compound & symmetry & system & functional & remark & result \\
\hline
fluorinated β-Ga2O3(010), with 11.6 F per nm² & - & reaction Ga* + 3 F* + 2 N2H4(g) → Ga vacancy + GaF3(N2H4)2(g) at a top Ga atom (originally bonded to 3 F and 2 O), 1.37 nm² cell & r2SCAN+rVV10 & not checked against measurements; the surface is metastable, as it has a lower form & overall reaction energy per atom removed 2.02 eV \\
C$_{5}$H$_{12}$NO$_{2}$S monocation in an aqueous medium & - & singlet, protonated at amine N and carboxyl O; ligand, in any protonation state: L-methioninate & ωB97M-V/SMD//B3LYP-D4 with no outer waters & - & intrinsic atomic orbital charge on the most negative donor atom -0.57 e; intrinsic atomic orbital charge on the most positive H 0.440 e \\
ruthenium silicide (RuSi) & Pm$\bar{3}$m & unsupported 0.41-nm-thick nanosheet with (110) faces, made, thickness 2 ML, temperature 300 K, current direction [001] & DFT-r2SCAN & not checked against measurements & ballistic conductance per width (Fermi level shifted by -0.2 eV) 5.17 G₀/nm; ballistic conductance per width (Fermi level shifted by -0.1 eV) 5.03 G₀/nm; ballistic conductance per width (Fermi level shifted by +0.1 eV) 5.14 G₀/nm; ballistic conductance per width (Fermi level shifted by +0.2 eV) 5.05 G₀/nm \\
reaction WO(Cp)* → WO* + (Cp)* on W(110) & - & - & RPBE//rev-vdW-DF2 & - & activation barrier from the adsorbed reactant 1.56 eV \\
bixbyite In$_{2}$O$_{3}$ & - & F substitutional on O next to a C substitutional on O, charge +1, atom: C with 1 O at 1.57 Å and 3 In at 2.11 to 2.21 Å, part of the defect & DFT-r2SCAN & - & Bader charge of C (ground state) -0.70 e \\
free-standing (001) slab of polar orthorhombic (Pca21) HfO$_{2}$ with 8 cation layers & - & c-axis polarization, per 26 Å² cell: 1 extra OH⁻ on the positive side, 1 extra H⁺ on the negative side & r2SCAN on r2SCAN+rVV10 geometries & not checked against measurements; rough, as the bare film leaves this phase & energy change from the bare film (per pair of charges put on the faces, taking up H2O, negative if favorable) -0.453 eV \\
cubic BN & - & vacancy on the N sublattice, +2 charge state, S = 1/2, nearly tetrahedral (Td) symmetry & r2SCAN on HSE06 geometries & - & net spin on all the B atoms 0.81 electrons; net spin on all the N atoms 0.19 electrons \\
zinc-blende AlP & F$\bar{4}$3m & Na substitutional on Al, -2 charge state, 1 × 10²⁰ defects per cm³, excluding phonon scattering by free carriers & PBEsol (partly with r2SCAN force constants) + T-matrix and Boltzmann transport & the same calculation in r2SCAN missed its lab check on dopants that give free carriers; the defect's scattering is probably a little low & lattice thermal conductivity at 300 K (with only the defect's force-constant change) 37.5 W/(m K) \\
perovskite SrTiO$_{3}$ with 2 substitutional La_Sr and 1 V_Sr in 8 formula units & - & lowest arrangement found, stress-free, space group P-4m2, pseudocubic axes a ≤ b ≤ c, single domain at 0 K and fixed strain & DFT (LDA) & the same calculation in r2SCAN+rVV10 missed its lab check; functionals disagree over twofold along one direction; omits the quantum motion that keeps real SrTiO3 non-polar & mean static permittivity 218; static permittivity along a 204; static permittivity along b 204; static permittivity along c 246 \\
substitutional F at the O site in a-InGaZnO with In:Ga:Zn = 3:1:2 & - & O site, d(Zn–O) = 1.93, 1.94 Å and d(In–O) = 2.05 Å in the defect-free cell & DD-PBE0 & a learned potential made the glass; not checked against measurements; one site in one model & reaction energy of filling the O vacancy (negative if favourable) (from ½F2, charge 0 when empty and +1 when filled, Fermi level at the conduction band minimum) -4.05 eV; reaction energy of filling the O vacancy (negative if favourable) (from ½F2, charge +2 when empty and +1 when filled, Fermi level at the conduction band minimum) -4.93 eV \\
reaction Mo((CH3)3CN)(N(CH3)2)2* → Mo(N(CH3)2)2* + (CH3)3CN* on Mo(111) & - & - & rev-vdW-DF2 & this method missed its lab check & activation barrier from the adsorbed reactant 0.37 eV \\
dissociation step *Co(CH$_{2}$CHCH$_{2}$)(CO) → *Co(CO) + *CH$_{2}$CHCH$_{2}$ on the (0001) facet of Co & - & - & rev-vdW-DF2 & DFT didn't follow the whole path & Co-C distance in the transition state (breaking bond) 2.97 Å; magnitude of the transition state's imaginary frequency (rigid slab) 155 cm-1; net Bader charge on the adsorbate in the transition state -0.89 e; zero-point correction to the forward barrier -0.05 eV \\
Cu impurity in a Σ5(001) twist boundary of FCC Rh & - & occupying Rh lattice sites, 1.38 solutes per nm² & r2SCAN + Landauer transport & this method missed its lab check on pure metals' clean boundaries; may not be converged & specific resistance added to the clean boundary's 0.022 fΩ m²; specific resistance 0.421 fΩ m²; mean electron reflection probability 50.0 %; Landauer conductance per area 1.190 ×10¹⁵ S/m² \\
TiN & Fm-3m & He trapped at a vacancy of N, He next to 3 Ti and 3 N & DFT-r2SCAN & - & shortest He-Ti distance 1.93 Å; shortest He-N distance 2.30 Å; distance of He from the nearest ideal N site (a vacated one) 0.92 Å \\
4H-SiC & - & Bi substitutional on C, 4H, hexagonal carbon site, +1 charge state, defect density 1e20 cm⁻³, electron-phonon scattering neglected, isotropic average & PBEsol (partly with r2SCAN force constants) + T-matrix and Boltzmann transport & the same calculation in r2SCAN missed its lab check on dopants that give free carriers; from a small supercell, whose images affect the defect strongly & lattice thermal conductivity at 300 K (with only the defect's mass change) 122 W/(m K) \\
B at the [1$\bar{2}$10](10$\bar{1}$1) STGB in hcp Ru (tilt axis [1$\bar{2}$10], boundary plane (10$\bar{1}$1)) & - & one impurity atom per 0.66 nm² & DFT-r2SCAN & this method missed its lab check & segregation energy from an interstitial site in bulk Ru (negative if bound) (most stable site) -0.52 eV \\
third transition state in the aqueous cleavage of the Si-N bond of Si(NH2)F2-NHSiH3 (a cluster model of silicon nitride) by F⁻ & - & 3 further explicit waters, etchant at 1 mol/L, associative path; at this point: 2 H transfers & ωB97M-V/SMD//B3LYP-D4 & - & Si-N Wiberg bond order (bond to the leaving group) 0.76; intrinsic atomic orbital charge on the central Si 1.88 e; intrinsic atomic orbital charge on the leaving N -1.19 e \\
clean (100) surface of silicon with p(2×2) ordering of buckled dimers & - & C atom (bonded to 3 H and Al; one of 2 alike) of intact adsorbed AlMe2(OiPr), at a coverage of 0.85/nm² & r2SCAN ΔSCF on r2SCAN+rVV10 geometries & its lab check passed, but had no case like this; at best metastable, as a reacted form is lower & core-level C 1s binding energy (from the vacuum level of the adsorbate-free surface, calibrated to one measured line) 288.27 eV \\
gas-phase dissociation Ir(EtCp)(cod)⁻ → Ir(EtCp)⁻ + cod & - & cod: 1,5-cyclooctadiene & ωB97M-V//ωB97X-D3(BJ) & not checked against measurements; the ion is at best metastable & dissociation energy at 0 K 3.34 eV \\
wurtzite AlN with Lu on 8.33% of the cation sites & - & (0001) film at +3% biaxial strain, one quasi-random Al44Lu4N48 cell, single domain & DFT-PBEsol & not checked against measurements & elastic constant C11 301 GPa; elastic constant C12 104 GPa; elastic constant C13 111 GPa; elastic constant C33 226 GPa; elastic constant C44 116 GPa \\
SnO2 (P42/mnm) with F on 3.12% of the O sites (1.7×10²¹ cm⁻³) & - & periodic array of neutral dopants, at the undoped r2SCAN lattice, no spin-orbit coupling & DFT-r2SCAN & not checked against measurements & number of free electrons per dopant 1 \\
Br-loss channel forming GaF$_{2}$⁻ in DEA to gaseous GaF$_{2}$Br & - & - & ωB97M-V//ωB97X-D3(BJ) & not checked against measurements & thermochemical threshold energy at 0 K 0.53 eV \\
amorphous InGaZnO4 (cooled at 270 K/ps) & - & O atom (bonded to 2 In and 2 Ga; 2.66 Å from the defect) at an O vacancy holding one H (charge +1; as H on metal; the missing O was bonded to 1 In and 3 Zn; nearest metals Zn at 1.9 Å, Zn at 2.3 Å, In at 2.6 Å, Zn at 2.9 Å and Ga at 3.2 Å) & DFT-r2SCAN & such values missed their lab check; a learned potential made the glass; includes a lasting rearrangement of the glass & quadrupole coupling C_Q of ¹⁷O 3.87 MHz; field-gradient asymmetry η 0.47 \\
Si vacancy with added 2 H near the interface of HfO2/SiO2 on Si0.75Ge0.25(001) strained to Si & - & 3.1 Å inside Si$_{0.75}$Ge$_{0.25}$ from interface 1, the top Si$_{0.75}$Ge$_{0.25}$ (001) surface capped by SiO$_{2}$ & TASK & one site in one model; one charge is only metastable; the same calculation in HSE06 missed its lab check & transition level above valence band of Si0.75Ge0.25 (-1/-2) 1.26 eV \\